Computed values

| crystal | space group | system | functional | remark | result |
|---|---|---|---|---|---|
| iron diiodide | P-3m1, No. 164 | two-dimensional structure, 3-layer stack | PBE | not the ground state | density of states within about 0.2 eV of the Fermi level 1.025 states/eV per atom; spin polarisation near the Fermi level -99.76 %; largest spin moment on one atom 3.436 μB |
| KHg2 | Imma | (100) surface, 10.2 Å film | PBEsol | - | density of states within about 0.2 eV of the Fermi level 0.509 states/eV per atom |
| RuIr | R-3m, No. 166 | (11-20) face, 5.4-Å-thick slab | revPBE | - | density of states within about 0.2 eV of the Fermi level 1.268 states/eV per atom |
| Hf<sub>4</sub>CN<sub>2</sub> | I-4m2, No. 119 | (100) face, 11.3-Å-thick slab | PBEsol | - | density of states within about 0.2 eV of the Fermi level 0.492 states/eV per atom |
| WSiGe | Pmmn, No. 59 | (010) face, 4.0-Å-thick slab | PBEsol | - | density of states within about 0.2 eV of the Fermi level 1.115 states/eV per atom |
| iron monosilicide | - | film, in (10-10) orientation,, ≈7 Å thick, Si → Pb substitution at the outermost Si sites | vdW-DF-cx | - | density of states within about 0.2 eV of the Fermi level 1.038 states/eV per atom; spin polarisation near the Fermi level -33.63 %; largest spin moment on one atom 1.753 μB |
| δ′-dititanium nitride | I4<sub>1</sub>/amd, No. 141 | (001) face, 8.8-Å-thick slab | LDA | - | density of states within about 0.2 eV of the Fermi level 0.543 states/eV per atom |
| orthorhombic Ni<sub>3</sub>Sb | - | (100) face, 4.3-Å-thick slab | PBE | doubtful | density of states within about 0.2 eV of the Fermi level 1.134 states/eV per atom |
| VMoNi<sub>4</sub> | C2/m, No. 12 | - | r²SCAN | - | density of states within about 0.2 eV of the Fermi level 0.736 states/eV per atom |
| InBi | P4/nmm | (100) surface, 12.4 Å film | PBEsol | doubtful | density of states within about 0.2 eV of the Fermi level 0.570 states/eV per atom |
| elemental manganese | Fm-3m, No. 225 | (111) face, 18.2-Å-thick slab | PBEsol | doubtful | density of states within about 0.2 eV of the Fermi level 1.383 states/eV per atom |
| ScCrC2 | P63/mmc | - | PBE | - | density of states within about 0.2 eV of the Fermi level 0.461 states/eV per atom |
| zirconium(III) nitride | P6<sub>3</sub>/mmc, No. 194 | - | PBEsol | - | density of states within about 0.2 eV of the Fermi level 0.262 states/eV per atom |
| δ-Ni<sub>2</sub>Al<sub>3</sub> | - | (10-10) face, 10.5-Å-thick slab | PBEsol | - | density of states within about 0.2 eV of the Fermi level 0.424 states/eV per atom |
| LaAg<sub>2</sub> | Imma, No. 74 | (110) face, 10.0-Å-thick slab | r2SCAN+SOC | - | density of states within about 0.2 eV of the Fermi level 0.791 states/eV per atom |
| Ir<sub>2</sub>Pd<sub>3</sub> | Immm, No. 71 | (001) face, 6.8-Å-thick slab | PBE | - | density of states within about 0.2 eV of the Fermi level 1.609 states/eV per atom |
| 2H-tantalum disulphide | - | two-dimensional structure, 4-layer stack | LDA | - | density of states within about 0.2 eV of the Fermi level 0.746 states/eV per atom |
| Ti3MoCN (010) surface | No. 44 | d_slab = 4.2 Å | LDA | - | density of states within about 0.2 eV of the Fermi level 0.819 states/eV per atom |
| IrNiSi<sub>2</sub> | - | film, in (010) orientation,, around 12 Å in thickness, indices relative to the ordered structure's axes, outermost Ir exchanged for Pt | PBE | - | density of states within about 0.2 eV of the Fermi level 0.425 states/eV per atom |
| TaWN<sub>2</sub> | P3m1, No. 156 | (11-20) face, 9.1-Å-thick slab | PBEsol | - | density of states within about 0.2 eV of the Fermi level 0.425 states/eV per atom |
| Cu<sub>2</sub>Al<sub>3</sub> | P-3m1, No. 164 | (0001) face, 15.0-Å-thick slab | PBEsol | doubtful | density of states within about 0.2 eV of the Fermi level 0.306 states/eV per atom |
| Ti | - | (001) film, about 12 Å thick, with Sb for the outermost Ti | PBE | - | density of states within about 0.2 eV of the Fermi level 1.047 states/eV per atom |
| TaAg3 | Pm-3m | (111) surface, 4.8 Å film | WC | - | density of states within about 0.2 eV of the Fermi level 1.343 states/eV per atom |
| fluorite-type cobalt disilicide | - | - | PBE | - | density of states within about 0.2 eV of the Fermi level 0.337 states/eV per atom; mean Fermi velocity 7.596 10⁵ m/s |